Simulation summary

Formula, Case, Method, Remark, Result
gaseous PMe, name: methylphosphorus, ωB97M-V//ωB97X-D3(BJ), -, P 3p share of the extra electron's orbital in the relaxed anion 94 %; root-mean-square radius of the extra electron's orbital in the relaxed anion 1.8 Å
gaseous PCl2(SMe), name: dichloro(methanethiolato)phosphine, ωB97M-V//ωB97X-D3(BJ), -, P 3p share of the extra electron's orbital in the relaxed anion 65 %; S 3p share of the extra electron's orbital in the relaxed anion 19 %; Cl 3p share of the extra electron's orbital in the relaxed anion 12 %; root-mean-square radius of the extra electron's orbital in the relaxed anion 1.9 Å
gaseous PCl2(OtBu), name: (tert-butoxy)dichlorophosphine, ωB97M-V//ωB97X-D3(BJ), -, P 3p share of the extra electron's orbital in the relaxed anion 70 %; Cl 3p share of the extra electron's orbital in the relaxed anion 18 %; O 2p share of the extra electron's orbital in the relaxed anion 6 %; root-mean-square radius of the extra electron's orbital in the relaxed anion 1.8 Å
gaseous PCl2(NEt2), name: dichloro(diethylamino)phosphine, ωB97M-V//ωB97X-D3(BJ), -, P 3p share of the extra electron's orbital in the relaxed anion 69 %; Cl 3p share of the extra electron's orbital in the relaxed anion 14 %; N 2p share of the extra electron's orbital in the relaxed anion 12 %; root-mean-square radius of the extra electron's orbital in the relaxed anion 1.8 Å
gaseous P(NMe2), name: (dimethylamido)phosphorus, ωB97M-V//ωB97X-D3(BJ), -, P 3p share of the extra electron's orbital in the relaxed anion 94 %; root-mean-square radius of the extra electron's orbital in the relaxed anion 1.8 Å
gaseous PCl2(OEt), name: dichloro(ethoxy)phosphine, ωB97M-V//ωB97X-D3(BJ), -, P 3p share of the extra electron's orbital in the relaxed anion 69 %; Cl 3p share of the extra electron's orbital in the relaxed anion 21 %; O 2p share of the extra electron's orbital in the relaxed anion 4 %; root-mean-square radius of the extra electron's orbital in the relaxed anion 1.8 Å
gaseous IrH(PF3)4, name: hydridotetrakis(trifluorophosphine)iridium, ωB97M-V//ωB97X-D3(BJ), -, P 3p share of the extra electron's orbital in the relaxed anion 51 %; F 2p share of the extra electron's orbital in the relaxed anion 23 %; P 3s share of the extra electron's orbital in the relaxed anion 10 %; Ir 5d share of the extra electron's orbital in the relaxed anion 5 %; H 1s share of the extra electron's orbital in the relaxed anion 5 %; share of the extra electron's orbital in the relaxed anion that lies outside the free atoms' occupied shells 5 %
gaseous PH2F, name: fluorophosphine, ωB97M-V//ωB97X-D3(BJ), the ion is at best metastable, P 3p share of the extra electron's orbital in the relaxed anion 73 %; F 2p share of the extra electron's orbital in the relaxed anion 14 %; share of the extra electron's orbital in the relaxed anion that lies outside the free atoms' occupied shells 10 %; root-mean-square radius of the extra electron's orbital in the relaxed anion 2.0 Å